Ti3Zn2Si [P4/mmm]
functional: DFT-HSE06
calculated band gap: 0.00 eV

TiSi2C3 [I-4m2], +1.5% strain along the [001] axis, no transverse cell relaxation
functional: DFT-HSE06
calculated min. direct gap: 1.712 eV